{"formula": "AgTiNbO5", "sg": "P21/m", "xc": "r²SCAN", "net moment [μB/atom]": 0.00}